Task: estimate the r2SCAN+U result for RbV<sub>2</sub>WO<sub>8</sub> in C2/m.
Answer: theoretical VBM–CBM gap 0.00 eV

Task: estimate the r²SCAN result for NdCoSi in P4/nmm.
Answer: (ρλ)_max (worst transport axis) 58.9 ×10⁻¹⁶ Ω m²

Q: What does HSE give for (N<sub>2</sub>H<sub>6</sub>)<sub>2</sub>(N<sub>2</sub>H<sub>5</sub>)<sub>2</sub>(P<sub>6</sub>O<sub>18</sub>) in P-1?
A: The theoretical smallest direct gap is 6.99 eV and the theoretical electronic band gap E<sub>g</sub> with SOC included is 6.99 eV.

Task: estimate the r²SCAN result for Sc<sub>2</sub>Ni<sub>4</sub>ZnGa<sub>3</sub> in P-4m2.
Answer: (ρλ)_max (worst transport axis) 24.5 ×10⁻¹⁶ Ω m²